DFT results

With DFT (r2SCAN), we obtain for an O atom (bonded to 1 In, 1 Ga and 2 Zn; 3.55 Å from the defect) at interstitial H (charge -1; as H on metal; nearest metals Ga at 1.6 Å, Ga at 2.6 Å, In at 2.7 Å, Zn at 2.9 Å and Ga at 3.0 Å) in amorphous InGaZnO4 (a-InGaZnO4) (remark: such values missed their lab check; a learned potential made the glass; usually not the lowest form at this charge) a C_Q (e²qQ/h) of ¹⁷O of 3.69 MHz and a quadrupolar asymmetry parameter ηQ of 0.45.